DFT results

monoclinic tin oxide (Sn3O4) (P2_1/c, monoclinic) by r²SCAN -> total magnetic moment per atom 0.00 μB/atom
orthorhombic ZnSbO2Cl (010) (Cmcm, orthorhombic) by r2SCAN+rVV10 -> VBM depth below vacuum (semi-local functional) 8.00 eV, electron affinity (semilocal DFT) 5.24 eV
C-face 3C-SiC(111) terminated with 2/3 H and 1/3 Cl by PBEsol -> reaction energy for surface grafting 0.283 eV per site
rock salt ScN (100) (Fm-3m, cubic) by PBE -> γ_surf 1.17 J m-2